Calculated properties

Calculations on a (110) slab of PbSi5 [C2/m] (11.6 Å thick layer) with DFT (PBEsol) yield a surface energy of 1.12 J/m2.
Calculations on the point defect Ge_Sb in ordered In0.5Al0.5P0.5Sb0.5 [R3m] (25% Ge substitution) with RPBE+D3 yield a density of states within about 0.4 eV of the Fermi level of 0.138 states/eV per atom.
Calculations on In substituting for Ga in GaAl3PAs3 [R3m] (1 in 4) with DFT (PBE) yield a lattice constant a of 4.037 Å, a lattice constant c of 39.47 Å, a mean distance from the doped site to its 4 nearest neighbours of 2.578 Å and a change in volume per atom of 1.414 %.
With LDA+U, we obtain for TiZrPbSnO6 [R3m] a volume of 13.1 Å³/atom.